Computed values

Q: What does r2SCAN give for Sr2Ca2SbBiO (space group I4mm) (-1% uniaxial strain along [001])?
A: The energy relative to the unstrained structure is 0.675 meV atom⁻¹ and the uniaxial stress (+ tensile, − compressive) is -0.778 GPa.

Q: What does GFN1-xTB (tight binding) give for Sn₄Si₃C (space group P3m1) (under biaxial strain of +2.25% in the (0001) plane, other dimensions fixed)?
A: The energy relative to the unstrained structure is 10.39 meV atom⁻¹ and the mean biaxial stress (tension positive) is 3.126 GPa.

Q: What does PET-OMat-S+D3(BJ) (machine-learned potential) give for MgMoN2 (space group P63/mmc) (+1.6% uniaxial strain along [11-20], other dimensions held)?
A: The energy relative to the unstrained structure is 4.138 meV atom⁻¹ and the uniaxial stress (+ tensile, − compressive) is 8.708 GPa.

Q: What does LDA give for TiMg₆O₈ (space group Fm-3m) (uniaxial [001] strain of +0.75%)?
A: The energy relative to the unstrained structure is 0.376 meV atom⁻¹ and the uniaxial stress (+ tensile, − compressive) is 1.644 GPa.